Calculations on H interstitial in low-density amorphous InGaZnO4 (4.75 g/cm³) (O-In1Ga2 sites, averaged) with r²SCAN (remark: a learned potential made the glass; not checked against measurements) yield an energy relative to the mean O site, charge state +1 of 0.18 eV. With r²SCAN, we obtain for missing oxygen atom in amorphous In-Ga-Zn oxide with In, Ga and Zn in the atomic ratio 1:3:6 (average over O sites having 3 Zn–O bonds) (remark: a learned potential made the glass; not checked against measurements) an energy relative to the mean O site, charge state +2 of -0.31 eV.